- tetragonal Se1 Si1 Y2 (space group P4/mmm): HSE θD from the mean sound velocity 357.5 K
- hexagonal Cu2 La2 P1 Sb1 (space group P6̄m2): TM density of states within about 0.2 eV of the Fermi energy 0.810 states/eV per atom
- monoclinic Br2 Cl2 Cs1 O1 Ta1 (space group C2): GGA-PBEsol CBM effective mass 1.44 mₑ
- monoclinic As1 Cl1 Se1 (space group C2/m), P = 4 GPa: LDA lowest q = 0 optical phonon frequency ν_opt (minus sign if imaginary) 76.88 1/cm
- orthorhombic Mg1 Ta1 Zr2 (space group Cmmm): r²SCAN density of states within about 0.2 eV of the Fermi energy 0.874 states/eV per atom, average Fermi velocity 2.967 10⁵ m/s, direction-averaged Drude plasma frequency 4.014 eV, direction-averaged ρλ 14.09 10⁻¹⁶ Ω m²
- CdRh2In (space group Fm-3m): r²SCAN calculated E_gap 0.00 eV
- monoclinic Cs1 Cu4 Rb1 S8 V2 (space group Pm): GGA-PBEsol (remark: doubtful) static dielectric constant κ 9.0
- Sc2GaN3 (space group P21/m): r²SCAN θD from the mean sound velocity 732.4 K
- rhombohedral ordered Sn₀.₄Si₀.₂Ge₀.₄ (space group R3m): PET-OMat-S (machine-learned potential) elastic stiffness coefficient c44 25.72 GPa, Poisson's ratio (Hill) 0.251, hardness (Vickers, empirical estimate) 4.321 GPa, polycrystalline longitudinal elastic wave velocity vl 4.198 km/s, transverse wave speed cT in a polycrystalline solid 2.422 km/s, θD from the mean sound velocity 263.8 K
- Mg2IrAl3 (space group P63/mmc): optB86b-vdW density of states within about 0.4 eV of the Fermi energy 0.403 states/eV per atom
- orthorhombic La1 Ti3 (space group Cmmm): BEEF-vdW ΔHf 0.36 eV per atom
- rhombohedral BiAlO3 (space group R3c), +2.25% shear strain between [1-100] and [11-20]: GGA-PBEsol lowest q = 0 optical phonon frequency ν_opt (minus sign if imaginary) 79.72 1/cm, mean high-frequency relative permittivity 6.210, directionally averaged long-wavelength refractive index 2.492
- Ti6Nb3NiPd2 (space group Cmmm): MACE-MPA-0 (machine-learned potential) Hill-averaged shear modulus GH 36.22 GPa, E_VRH 100.0 GPa, max. Γ phonon freq. (computed cell) 242.4 1/cm, Ti₂NbPd–Ti₂NbNi mixing energy (P4/mmm endmembers as reference) 6.756 meV/atom, Poisson's ratio (Hill) 0.381, polycrystalline longitudinal elastic wave velocity vl 5.155 km/s
- rhombohedral S5 Se1 Zr3 (space group R3): HSE06+D3 calculated direct gap Eg,dir 2.132 eV
- AgAuSn2 (space group P4/mmm): LDA density of states within about 0.2 eV of the Fermi energy 0.436 states/eV per atom, Hill-averaged shear modulus GH 4.17 GPa, E_VRH 12.34 GPa, elastic stiffness coefficient c11 91.98 GPa, elastic stiffness coefficient c12 89.54 GPa, elastic stiffness coefficient c13 89.93 GPa
- orthorhombic Ga1 H4 In1 Na2 (space group Amm2), +2.4% uniaxial deformation along [001]: PET-OMat-S (machine-learned potential) lowest q = 0 optical phonon frequency ν_opt (minus sign if imaginary) 49.35 1/cm